crystal; symmetry; case; functional; remark; result
BiLaO3; No. 148; -; DFT (PBEsol); -; average volume per atom 16.8 Å³/atom
Sc3AsS2; No. 164; (10-10)-oriented surface, 12.9 Å slab; DFT (PBEsol); -; DOS near EF (about ±0.2 eV) 0.487 states/eV per atom
ZnAu4; No. 166; -; HSE06 hybrid DFT; doubtful: it includes the strain energy of another functional's geometry; formation energy -0.08 eV atom⁻¹
ZnAu4Ba2Ge3; No. 115; Zn_Au (q = 0) defect (site 2 of 3), supercell size: 30 atoms; r²SCAN+SOC; -; DOS near EF (about ±0.4 eV) 0.399 states/eV per atom
InMgCa; No. 129; (100)-oriented surface, 13.3 Å slab; HSE06 hybrid DFT; doubtful: it includes the strain energy of another functional's geometry; surface energy σ 0.75 J/m^2
RaCoO6At; P312; (11-20) surface, 5.2 Å film; SCAN+rVV10; -; electron affinity χ 4.99 eV
Rh2MoTi3; No. 164; -; r2SCAN meta-GGA; -; "cell length a 4.388 Å; lattice constant c 10.71 Å"
FeSc2C2; No. 12; -; DFT (PBEsol); -; formation energy -0.47 eV atom⁻¹
Lu2CCl2; No. 166; freestanding sheet, layer count 1; HSE06+D3; -; cleavage energy 0.20 J/m^2
CsRb3Cd2Sn2; Pm; In substituting for Cd, 12.5% In; r2SCAN meta-GGA; -; "cell length a 7.122 Å; lattice constant b 6.625 Å; lattice constant c 7.535 Å; average of the 2 shortest interatomic distances from the doping site 2.781 Å; ΔV_atom/V_atom -0.626 %"
Al4V2Y; No. 139; -; optPBE-vdW; -; DOS near EF (about ±0.4 eV) 0.752 states/eV per atom
Hf3Zr2CN4; I4/mmm; (110) surface, 9.1 Å film; r2SCAN meta-GGA; -; electron work function 2.11 eV
Ru2LaSb2; No. 139; (101)-oriented surface, 12.3 Å slab; r2SCAN meta-GGA; -; theoretical band gap 0.00 eV
Al4Zn3PdCa2; No. 115; -; r2SCAN meta-GGA; -; "cell length a 4.135 Å; lattice constant c 11.13 Å"
Y3Ca2S6; No. 12; Cl_S defect (site 2 of 2), 1/18 substitution; DFT (PBEsol); -; DOS near EF (about ±0.4 eV) 0.281 states/eV per atom
Cu4Pd4Mn; No. 139; -; DFT-LDA; -; "DOS near EF (about ±0.2 eV) 0.426 states/eV per atom; electron spin polarization in an energy window around EF -1.21 %; highest spin magnetic moment among all atomic sites 3.507 Bohr magnetons"
HfTiGe; P-62m; (10-10) surface, 18.2 Å film; DFT (PBEsol); -; surface energy σ 2.46 J/m^2
FeAl6; Cmcm; Ni substituting for Al (site 3 of 3), 1 in 24; PET-OMat-S (machine-learned potential); -; substitution energy E_sub -0.07 eV
Co2Rh3Ru; No. 156; -; DFT (PBEsol); -; magnetic moment 0.50 μB per atom
Sc5Pd4Zn; P4/mmm; (101) surface, 9.6 Å film; r²SCAN+rVV10; -; theoretical band gap 0.00 eV
SnPbSSe; No. 8; (010)-oriented surface, 10.6 Å slab; HSE06 hybrid DFT; -; theoretical band gap 1.36 eV
SnIn7Rh2Ca2; No. 8; large pair separation; HSE12s; -; DOS near EF (about ±0.4 eV) 0.216 states/eV per atom
HfMnAs2; No. 164; P_As defect (next to 3 Hf and 3 Mn), 1/16 substitution; optPBE-vdW; -; "DOS near EF (about ±0.4 eV) 0.448 states/eV per atom; electron spin polarization in an energy window around EF -16.66 %; total spin moment per cell 29.61 Bohr magnetons; highest spin magnetic moment among all atomic sites 3.595 Bohr magnetons"
AlNaPO4F; No. 15; O_i (q = 0) defect, supercell size: 48 atoms; HSE06 hybrid DFT; -; maximum host-atom displacement Δr_max 0.859 Å
CuFeCl3Br; P1; Ni substituting for Fe, 1 in 4; TASK; -; "total spin moment per cell 2.001 Bohr magnetons; highest spin magnetic moment among all atomic sites 3.956 Bohr magnetons"
Co7Ta; No. 225; Hf_Ta defect, 1/4 substitution; r²SCAN+rVV10; -; substitution energy E_sub -0.22 eV
Ge3Si; No. 26; (010)-oriented surface, d_slab = 6.9 Å, hydrogen termination; DFT-LDA; -; ionization potential (IP) 4.56 eV
ScY2N3; No. 71; (010)-oriented surface, 7.1 Å slab; DFT (PBEsol); -; ionization potential (IP) 3.26 eV
BaHfV2O8; P-3m1; Mo substituting for V, 1 in 6; r2SCAN meta-GGA; -; "cell length a 5.656 Å; lattice constant c 7.295 Å; average of the 4 shortest interatomic distances from the doping site 1.779 Å; ΔV_atom/V_atom 1.525 %"
AlIn3N3P; No. 156; (11-20)-oriented surface, 5.3 Å slab; HSE06 hybrid DFT; -; theoretical band gap 1.38 eV
In3AlP4; R-3m; neutral Al interstitial, 32-atom cell, from the pure elements; r²SCAN+SOC; doubtful: it includes the strain energy of another functional's geometry; defect formation enthalpy ΔHf -0.15 eV
Sc6GeTe4S; No. 12; -; PET-OMat-S (machine-learned potential); -; K0 61 GPa